| Crystal | Space group | Case | Functional | Remark | Result | measured |
|---|---|---|---|---|---|---|
| Fe₂Ni | I4/mmm | Fe-site Pt, 1-in-18 doping, with -2% equibiaxial strain parallel to (001) | GGA-PBE | - | lattice constant a 2.439 angstrom; c-axis length 11.41 angstrom; ⟨dNN⟩ (dopant site, 12-fold coordination) 2.566 angstrom; relative change in mean atomic volume 0.965 % | - |
| NbC | F-43m | (110) surface, 8.5 Å film | GGA-PBE | doubtful: it includes the strain energy of another functional's geometry | surface energy σ 1.95 J/m² | NbC (Fm-3m): mean surface energy = 2.35 J/m² |